formula, case, method, remark, result
reaction Mo((CH3)3CN)2Cl2* + Si* → Mo((CH3)3CN)2Cl* + SiCl* on Mo(110) precovered with 11.4 Si per nm², A = 1.75 nm², RPBE//rev-vdW-DF2, the surface itself rearranges; an adsorbed state may be short-lived, activation energy Ea (reference: reactants adsorbed separately) 0.51 eV
Al0.25Ga0.75N(0001) with an overlayer of Al2O3, O atom (bonded to 1 Ga at 1.85 Å and 2 Al at 1.85 to 1.89 Å; 2.9 Å from the defect's centre; 0.9 Å into the amorphous Al2O3 from the interface at the Ga face (0001) of Al0.25Ga0.75N) at an N vacancy with added F (charge +2; 1.4 Å into the Al0.25Ga0.75N from the interface at the Ga face (0001) of Al0.25Ga0.75N) in a stack, HSE06 ΔSCF, atoms' shifts narrowly missed their lab check; one small model of the interface; the glass has partly ordered, oxygen 1s binding energy minus its average over the interior of the amorphous Al2O3 lacking the defect 1.35 eV
"HfO2(-111) (monoclinic, hydroxylated, 2.3 terminal OH + 2.3 bridging OH + 2.3 H2O per nm²)", "surface Hf atom (bonded to 6 O, and to O of the adsorbate; 1.9 Å below the adsorbate-free surface's top heavy atom) beside intact adsorbed HCOOH, coverage 0.76 × 10¹⁴ cm⁻²", HSE06 ΔSCF on r²SCAN+rVV10 geometries, "its lab check passed, but had no case like this; its calibration, in a metal, may not carry over; at best metastable, as a reacted form is lower; less sure for a transition metal in a compound", "Hf 4f7/2 binding energy (referenced to the vacuum level of the adsorbate-free surface, calibrated to one measured line) 21.17 eV"
a-Si3N4 slab carrying 4.3 F and 4.3 NH per nm² of surface, "etch step (*N)3SiF + Cl(g) → (*N)2SiClF + *N• (Cl• breaking the Si-N back bond, from the Si side), initial-state d(Si–F) = 1.58 Å, d(Si–N) = 1.73, 1.77, 1.80 Å, broken bond 1.80 Å, 1.16 nm² surface cell", RPBE//r²SCAN+rVV10, "r2SCAN+rVV10 missed its lab check on barriers; a barrierless path may exist; a lower path may exist; for an etchant aimed at that atom, though a free one may go elsewhere; its edge-sharing tetrahedra may be unusually reactive; one patch of a glass that a learned potential made; one site of one small amorphous model; semilocal DFT tends to lower or remove radicals' barriers; the surface is metastable, as it has a lower form", activation energy from the adsorbed state 0.29 eV; activation energy of the reverse reaction 1.31 eV